Simulation summary

Q: What does r²SCAN molecular dynamics give for the recoil ejection of Hf from the surface of HfO2(-111) (monoclinic phase), bare surface modified by O → S exchange at 6.9 nm⁻² (Hf sitting 1.21 Å below the top atom, 5-fold coordinated to substrate S, one run after a 16.09 eV kick straight out along the normal, lateral cell area 1.31 nm², 0 K)?
A: The emission angle θ with respect to the surface normal as the HfS3 comes clear is 21 deg, the lateral center-of-mass kinetic energy of HfS3 upon detachment from the surface is 0.15 eV, the ro-vibrational KE of HfS3 upon detachment from the surface is 1.44 eV, the slab KE as the HfS3 fragment clears the surface is 0.58 eV and the Δr_max of the slab atoms as the ejected HfS3 comes clear is 0.71 Å.

Task: estimate the r²SCAN molecular dynamics result for the recoil ejection of AlF from the surface of F/Al(111) at a coverage of 14.5 atoms/nm² (8.315 eV recoil along the outward surface normal applied to AlF as a unit, 1 Al-Al and 4 Al-F surface bonds, Al 1.46 Å beneath the topmost atom, 0.83 nm² supercell, T = 0 K, single MD trajectory).
Answer: emission angle θ with respect to the surface normal as the AlF2 comes clear 61 deg, lateral center-of-mass kinetic energy of AlF2 upon detachment from the surface 0.81 eV, ro-vibrational KE of AlF2 upon detachment from the surface 0.13 eV, slab KE as the AlF2 fragment clears the surface 1.29 eV and Δr_max of the slab atoms as the ejected AlF2 comes clear 2.15 Å

Task: estimate the r²SCAN molecular dynamics result for the recoil ejection of N from the surface of β-Si3N4(0001) with 6.0 NH2 and 6.0 NH per nm² (kick along the outward normal to the N atom, which has 3 N-Si bonds to the surface and lies 2.10 Å below the highest atom, 1.50 nm² cell at 0 K, one trajectory after a recoil of 13.11 eV).
Answer: emission angle θ with respect to the surface normal as the NH comes clear 18 deg, lateral center-of-mass kinetic energy of NH upon detachment from the surface 0.02 eV, ro-vibrational KE of NH upon detachment from the surface 0.66 eV, slab KE as the NH fragment clears the surface 1.49 eV and Δr_max of the slab atoms as the ejected NH comes clear 1.10 Å